Calculated properties

| crystal | symmetry | case | theory | remark | result |
|---|---|---|---|---|---|
| Ba2ScO3F | I4mm | Ba on Sc's site | r2SCAN with HSE06 band edges | further charges may be stable | emission width at 300 K (electron capture at charge 0) 0.51 eV |
| Dy3K4NdTe8 | R-3m | neutral K vacancy defect, 9e site (0.5, 0, 0), under K-rich conditions | r2SCAN+rVV10 | - | defect formation energy 3.15 eV |
| S3Sb2 (100) surface | C2/m | S termination above SbS, from the bulk band edges | HSE | - | electron affinity 4.10 eV |
| breyite (CaO3Si) | - | native O interstitial, growth conditions most conducive to defect formation | r2SCAN with HSE06 band edges | - | formation energy with Fermi level at valence band top (charge +2) 1.41 eV; formation energy with Fermi level at valence band top (charge +1) 1.64 eV; formation energy with Fermi level at valence band top (charge 0) 2.73 eV; formation energy with Fermi level at valence band top (charge -1) 5.71 eV; formation energy with Fermi level at valence band top (charge -2) 8.80 eV |
| Co3C | Pnma | neutral C vacancy, C-rich | r²SCAN | - | defect formation energy -0.56 eV |
| CuIn (10-11) surface | P6/mmm | In termination above CuIn and, on the other side, 2 Cu termination above In | r²SCAN | - | mean surface energy 0.96 J/m²; mean tensile surface stress averaged over directions 1.0 N/m |
| 3R-WSe2 | R3m | F on Se's site, site 3a at 0 0 0.25 | r2SCAN+rVV10 with HSE06 band edges | - | transition level above valence band (+1/0) 0.84 eV; transition level below conduction band (+1/0) 0.70 eV; transition level above valence band (0/-1) 1.26 eV; transition level below conduction band (0/-1) 0.29 eV |
| SeSr3Te2 (10-10) surface | P-3m1 | Sr (out of SrTe) termination above Te (out of SrTe) and SrSe | r2SCAN+rVV10 | - | empty surface states below conduction bottom 0.47 eV; tensile surface stress averaged over directions -0.5 N/m |
| Al6Fe5Mn (001) surface | Cmmm | 3 Al termination above 3 Fe | r²SCAN | - | work function 4.53 eV |
| GdO3Sc (11-20) surface | P63/mmc | GdO3Sc termination above GdO3Sc, from the bulk band edges | r²SCAN | - | ionization energy 5.06 eV |
| ClOPaSe | R3m | - | r2SCAN+rVV10 | - | exfoliation energy 16.5 meV/Å²; exfoliation energy 53 meV/atom; layer step in vacuum level 0.08 eV |
| Ni4Sc3Si4 (100) surface | Immm | Ni4Sc3Si4 termination above Ni4Sc3Si4 | r²SCAN | - | outer atoms move out from slab middle (Ni) -0.26 Å |
| LaTi0.125Y0.875O3 | Pnma | random alloy | r2SCAN+U | - | mean sizes of spin moments in atomic spheres (Ti) 0.69 μB |
| beta-AuSe (100) surface | - | Se termination above 2 Au | r2SCAN+rVV10 | - | tensile surface stress averaged over directions 0.5 N/m |
| MoCr2MnAl2 | P4mm | (101) surface, ending in MoCr over 2 Al | r²SCAN | - | work function 3.67 eV |
| olivine-type Mg2S4Si | - | Si vacancy defect, growth conditions most conducive to defect formation | r2SCAN with HSE06 band edges | further charges may be stable | formation energy with Fermi level in mid gap 2.37 eV |